DFT results

r2SCAN meta-GGA run on Y₂NiIn(110) (space group P4/mmm), 4.8 Å thick film finished: surface energy = 0.92 J/m2
r2SCAN+SOC run on LaPd₈In₂(010) (space group P1̄), 6.2 Å thick film finished: work function = 4.58 eV
HSE06 hybrid DFT run on Ti₂VC₂(001) (space group C2/m), 5.5 Å thick film (remark: doubtful: it includes the strain energy of another functional's geometry) finished: surface energy = 2.63 J/m2
r2SCAN meta-GGA run on BaPd2Cu3 (space group P6/mmm), Ag substituting for Pd, 1 in 12 finished: density of states within about 0.4 eV of the Fermi level = 0.280 states/eV per atom
GGA-PBEsol run on dirhodium trioxide (space group Pbcn) finished: volume = 10.0 Å³/atom
PET-OMat-S+D3(BJ) (machine-learned potential) run on TiSi₂C₃ (space group Imm2) finished: lowest optical phonon at the zone centre (negative if imaginary) = 201.5 cm⁻¹
MACE-MPA-0 (machine-learned potential) run on Ti₆Co₇ (space group R3̄m) finished: shear modulus (Hill average) = 52.96 GPa, Young's modulus (Hill average) = 143.5 GPa, elastic constant C11 = 255.6 GPa, elastic constant C12 = 119.6 GPa, elastic constant C13 = 126.3 GPa, elastic constant C33 = 232.4 GPa
HSE06 hybrid DFT run on Ca₂Zn₄GeSi₃ (space group P4̄m2), neutral missing zinc atom (site 1 of 3), 30-atom simulation cell finished: density of states within about 0.4 eV of the Fermi level = 0.203 states/eV per atom
r2SCAN meta-GGA run on ZrVB₄ (space group P6/mmm), hafnium atom occupying a zirconium lattice site, 1 in every 4 substituted (remark: doubtful: two programs disagree under PBEsol) finished: extinction coefficient at 589 nm = 3.019
B1WC run on InClBr2 (space group P1), Te substituting for Cl (site 2 of 2), 1 in 8 finished: theoretical gap between filled and empty levels = 1.714 eV, net spin moment of the cell = 1 μB, largest spin moment on one atom = 0.621 μB
HSE06 hybrid DFT run on HfCoSi (space group Pnma) (remark: doubtful: it includes the strain energy of another functional's geometry) finished: energy of formation = -0.71 eV/atom
HSE06 hybrid DFT run on strontium metatantalate(010) (space group C2/m), 7.7 Å thick film finished: mean distance to the nearest neighbour = 1.919 Å, distance between the film's outermost nuclei = 6.207 Å, shortest distance between two atoms = 1.780 Å